Computed values

Rb2KAu3As2 (R-3m) was studied in r2SCAN+rVV10, where its electron DOS effective mass equals 0.49 m_e, its effective density of states for electrons at T = 300 K equals 8.6e+18 per cm³, its spacing of the two lowest CBs equals 0.67 eV, its mh equals 0.80 m_e, its hole density-of-states effective mass equals 3.1 m_e and its valence band effective density of states Nv at 300 K equals 1.4e+20 per cm³. cupromolybdite (Cu3Mo2O9) was studied in r2SCAN, where its electron DOS effective mass equals 12 m_e, its effective density of states for electrons at T = 300 K equals 1e+21 per cm³, its gap to the next-higher conduction band in the same spin channel equals 0.00 eV, its mh equals 15 m_e, its hole density-of-states effective mass equals 12 m_e and its valence band effective density of states Nv at 300 K equals 1e+21 per cm³. YSbO4 (No. 88) was studied in r2SCAN, where its electron DOS effective mass equals 0.44 m_e, its effective density of states for electrons at T = 300 K equals 7.3e+18 per cm³, its spacing of the two lowest CBs equals 2.16 eV, its mh equals 5.4 m_e, its hole density-of-states effective mass equals 17 m_e and its valence band effective density of states Nv at 300 K equals 1.8e+21 per cm³. Within r2SCAN+rVV10, NiGeS3 (No. 12) is found to have an electron DOS effective mass of 1.3 m_e, an effective density of states for electrons at T = 300 K of 3.8e+19 per cm³, a spacing of the two lowest CBs of 0.11 eV, a mh of 2.4 m_e, a hole density-of-states effective mass of 3.2 m_e and a valence band effective density of states Nv at 300 K of 1.5e+20 per cm³. Within r2SCAN+rVV10, CdIn4As4S (No. 160) is found to have an electron DOS effective mass of 0.027 m_e, an effective density of states for electrons at T = 300 K of 1.1e+17 per cm³, a spacing of the two lowest CBs of 0.90 eV, a mh of 0.61 m_e, a hole density-of-states effective mass of 1.3 m_e and a valence band effective density of states Nv at 300 K of 3.9e+19 per cm³. Sc2Te3 (No. 71) was studied in r2SCAN+rVV10, where its electron DOS effective mass equals 0.56 m_e, its effective density of states for electrons at T = 300 K equals 1e+19 per cm³, its spacing of the two lowest CBs equals 0.65 eV, its mh equals 0.22 m_e, its hole density-of-states effective mass equals 0.24 m_e and its valence band effective density of states Nv at 300 K equals 3e+18 per cm³. Within r2SCAN, CsRuF5 (C2/c) is found to have an electron DOS effective mass of 25 m_e, an effective density of states for electrons at T = 300 K of 3.2e+21 per cm³, a gap to the next-higher conduction band in the same spin channel of 0.00 eV, a mh of 10 m_e, a hole density-of-states effective mass of 17 m_e and a valence band effective density of states Nv at 300 K of 1.8e+21 per cm³. C15H10ClFO3S (No. 2) was studied in r2SCAN+rVV10, where its electron DOS effective mass equals 6.8 m_e, its effective density of states for electrons at T = 300 K equals 4.4e+20 per cm³, its spacing of the two lowest CBs equals 0.03 eV, its mh equals 5.3 m_e, its hole density-of-states effective mass equals 6.9 m_e and its valence band effective density of states Nv at 300 K equals 4.5e+20 per cm³. CaTiO3 (No. 14) was studied in r2SCAN, where its electron DOS effective mass equals 5.5 m_e, its effective density of states for electrons at T = 300 K equals 3.2e+20 per cm³, its spacing of the two lowest CBs equals 0.00 eV, its mh equals 4.9 m_e, its hole density-of-states effective mass equals 8.3 m_e and its valence band effective density of states Nv at 300 K equals 6e+20 per cm³. Within r2SCAN, Na2LiAlAs2 (No. 64) is found to have an electron DOS effective mass of 0.49 m_e, an effective density of states for electrons at T = 300 K of 8.7e+18 per cm³, a spacing of the two lowest CBs of 0.04 eV, a mh of 0.66 m_e, a hole density-of-states effective mass of 2.4 m_e and a valence band effective density of states Nv at 300 K of 9.5e+19 per cm³. Within r2SCAN, LaMoO4F (C2/m) is found to have an electron DOS effective mass of 1.6 m_e, an effective density of states for electrons at T = 300 K of 5.1e+19 per cm³, a spacing of the two lowest CBs of 0.25 eV, a mh of 22 m_e, a hole density-of-states effective mass of 15 m_e and a valence band effective density of states Nv at 300 K of 1.5e+21 per cm³. K3PrBi2Se6 (No. 12) was studied in r2SCAN+rVV10, where its electron DOS effective mass equals 0.93 m_e, its effective density of states for electrons at T = 300 K equals 2.2e+19 per cm³, its spacing of the two lowest CBs equals 0.72 eV, its mh equals 1.0 m_e, its hole density-of-states effective mass equals 5.5 m_e and its valence band effective density of states Nv at 300 K equals 3.2e+20 per cm³. Within r2SCAN+rVV10, K5LiBi2 (No. 194) is found to have an electron DOS effective mass of 0.14 m_e, an effective density of states for electrons at T = 300 K of 1.3e+18 per cm³, a spacing of the two lowest CBs of 0.82 eV, a mh of 3.3 m_e, a hole density-of-states effective mass of 9.7 m_e and a valence band effective density of states Nv at 300 K of 7.6e+20 per cm³. Within r2SCAN, ZnInAlO4 (No. 63) is found to have an electron DOS effective mass of 0.29 m_e, an effective density of states for electrons at T = 300 K of 3.8e+18 per cm³, a spacing of the two lowest CBs of 3.45 eV, a mh of 1.9 m_e, a hole density-of-states effective mass of 2.5 m_e and a valence band effective density of states Nv at 300 K of 1e+20 per cm³. Within r2SCAN+rVV10, Cs2N2S (No. 15) is found to have an electron DOS effective mass of 2.4 m_e, an effective density of states for electrons at T = 300 K of 9.5e+19 per cm³, a spacing of the two lowest CBs of 0.00 eV, a mh of 2.6 m_e, a hole density-of-states effective mass of 6.7 m_e and a valence band effective density of states Nv at 300 K of 4.3e+20 per cm³. Within r2SCAN+rVV10, Na2TmYTe4 (P2/m) is found to have an electron DOS effective mass of 1.1 m_e, an effective density of states for electrons at T = 300 K of 2.8e+19 per cm³, a spacing of the two lowest CBs of 0.01 eV, a mh of 0.53 m_e, a hole density-of-states effective mass of 1.0 m_e and a valence band effective density of states Nv at 300 K of 2.7e+19 per cm³. Within r2SCAN, Pb2OBrF (No. 67) is found to have an electron DOS effective mass of 0.36 m_e, an effective density of states for electrons at T = 300 K of 5.4e+18 per cm³, a spacing of the two lowest CBs of 0.61 eV, a mh of 1.7 m_e, a hole density-of-states effective mass of 2.8 m_e and a valence band effective density of states Nv at 300 K of 1.2e+20 per cm³. AgSbF6 (P-31c) was studied in r2SCAN, where its electron DOS effective mass equals 0.62 m_e, its effective density of states for electrons at T = 300 K equals 1.2e+19 per cm³, its spacing of the two lowest CBs equals 1.02 eV, its mh equals 14 m_e, its hole density-of-states effective mass equals 23 m_e and its valence band effective density of states Nv at 300 K equals 2.8e+21 per cm³. Within r2SCAN, orthorhombic AgTaO3 (Cmcm) is found to have an electron DOS effective mass of 0.86 m_e, an effective density of states for electrons at T = 300 K of 2e+19 per cm³, a spacing of the two lowest CBs of 0.01 eV, a mh of 2.4 m_e, a hole density-of-states effective mass of 2.5 m_e and a valence band effective density of states Nv at 300 K of 1e+20 per cm³. Within r2SCAN+rVV10, Ra2CuO2Cl (No. 166) is found to have an electron DOS effective mass of 0.58 m_e, an effective density of states for electrons at T = 300 K of 1.1e+19 per cm³, a spacing of the two lowest CBs of 1.41 eV, a mh of 10 m_e, a hole density-of-states effective mass of 18 m_e and a valence band effective density of states Nv at 300 K of 2e+21 per cm³. CsSr2UO5 (No. 71) was studied in r2SCAN+U, where its electron DOS effective mass equals 2.6 m_e, its effective density of states for electrons at T = 300 K equals 1.1e+20 per cm³, its gap to the next-higher conduction band in the same spin channel equals 0.13 eV, its hole density-of-states effective mass equals 32 m_e, its valence band effective density of states Nv at 300 K equals 4.5e+21 per cm³ and its splitting between the top valence band and the next same-spin band equals 1.29 eV. Within r2SCAN, Li4Ge9O20 (No. 5) is found to have an electron DOS effective mass of 0.40 m_e, an effective density of states for electrons at T = 300 K of 6.3e+18 per cm³, a spacing of the two lowest CBs of 2.32 eV, a mh of 8.2 m_e, a hole density-of-states effective mass of 8.8 m_e and a valence band effective density of states Nv at 300 K of 6.6e+20 per cm³. CdZnTeSe (No. 24) was studied in r2SCAN+rVV10, where its electron DOS effective mass equals 0.11 m_e, its effective density of states for electrons at T = 300 K equals 8.9e+17 per cm³, its spacing of the two lowest CBs equals 1.81 eV, its mh equals 0.59 m_e, its hole density-of-states effective mass equals 1.1 m_e and its valence band effective density of states Nv at 300 K equals 2.8e+19 per cm³. CaSc2Te4 (No. 74) was studied in r2SCAN+rVV10, where its electron DOS effective mass equals 0.54 m_e, its effective density of states for electrons at T = 300 K equals 1e+19 per cm³, its spacing of the two lowest CBs equals 0.07 eV, its mh equals 0.49 m_e, its hole density-of-states effective mass equals 0.52 m_e and its valence band effective density of states Nv at 300 K equals 9.3e+18 per cm³. Within r2SCAN+U+rVV10, MnHCO3 (P21/c) is found to have an electron DOS effective mass of 5.6 m_e, an effective density of states for electrons at T = 300 K of 3.3e+20 per cm³, a gap to the next-higher conduction band in the same spin channel of 0.00 eV, a mh of 34 m_e, a hole density-of-states effective mass of 13 m_e and a valence band effective density of states Nv at 300 K of 1.1e+21 per cm³. Within r2SCAN, Ca5V3O12Cl (P63/m) is found to have an electron DOS effective mass of 12 m_e, an effective density of states for electrons at T = 300 K of 1.1e+21 per cm³, a spacing of the two lowest CBs of 0.00 eV, a mh of 6.1 m_e, a hole density-of-states effective mass of 8.6 m_e and a valence band effective density of states Nv at 300 K of 6.4e+20 per cm³. SrRhF5 (No. 14) was studied in r2SCAN, where its electron DOS effective mass equals 5.9 m_e, its effective density of states for electrons at T = 300 K equals 3.6e+20 per cm³, its spacing of the two lowest CBs equals 0.00 eV, its hole density-of-states effective mass equals 31 m_e, its valence band effective density of states Nv at 300 K equals 4.3e+21 per cm³ and its VB1–VB2 splitting equals 0.00 eV. Cs4CaNi3F12 (No. 166) was studied in r2SCAN+U, where its electron DOS effective mass equals 17 m_e, its effective density of states for electrons at T = 300 K equals 1.8e+21 per cm³, its gap to the next-higher conduction band in the same spin channel equals 0.00 eV, its energy of the opposite-spin conduction band minimum above the CBM equals 1.05 eV, its hole density-of-states effective mass equals 19 m_e and its valence band effective density of states Nv at 300 K equals 2e+21 per cm³. Within r2SCAN, Ba2RhF8 (C2/m) is found to have an electron DOS effective mass of 19 m_e, an effective density of states for electrons at T = 300 K of 2.1e+21 per cm³, a gap to the next-higher conduction band in the same spin channel of 1.89 eV, a hole density-of-states effective mass of 26 m_e, a valence band effective density of states Nv at 300 K of 3.3e+21 per cm³ and a splitting between the top valence band and the next same-spin band of 0.29 eV. Within r2SCAN+rVV10, PtC10N2H10Cl4 (C2/m) is found to have an electron DOS effective mass of 5.3 m_e, an effective density of states for electrons at T = 300 K of 3.1e+20 per cm³, a spacing of the two lowest CBs of 1.46 eV, a mh of 15 m_e, a hole density-of-states effective mass of 20 m_e and a valence band effective density of states Nv at 300 K of 2.3e+21 per cm³. Within r2SCAN, SrGa2SnO6 (R-3) is found to have an electron DOS effective mass of 0.36 m_e, an effective density of states for electrons at T = 300 K of 5.5e+18 per cm³, a spacing of the two lowest CBs of 3.32 eV, a mh of 4.0 m_e, a hole density-of-states effective mass of 20 m_e and a valence band effective density of states Nv at 300 K of 2.3e+21 per cm³. GaSiTe (No. 166) was studied in r2SCAN+rVV10, where its electron DOS effective mass equals 0.91 m_e, its effective density of states for electrons at T = 300 K equals 2.2e+19 per cm³, its spacing of the two lowest CBs equals 0.17 eV, its mh equals 0.28 m_e, its hole density-of-states effective mass equals 0.42 m_e and its valence band effective density of states Nv at 300 K equals 6.9e+18 per cm³.